Compound & Method & Remark & Structural energy difference relative to the I$\bar{4}$2d form [meV atom⁻¹] \\
\hline
CuAu-ordered copper indium sulfide & AM05 & doubtful: it includes the strain energy of another functional's geometry & 1.58 \\